Simulation summary

a slab model of the monoclinic ZrO₂ (1̄11) surface (P21/c, free-standing, 5 cation layers) (44 Å² surface cell, 2 × (one O swapped for 2 F) on each of the top and bottom faces) was studied in one-shot HSE06 on r2SCAN+rVV10 orbitals and geometries (remark: not checked against measurements; the k-mesh can miss a band edge), where its electron affinity from the bulk band edge for the surface with the higher vacuum level equals 4.45 eV and its electron affinity χ of the lower-E_vac face, referenced to the bulk conduction band minimum equals 3.66 eV.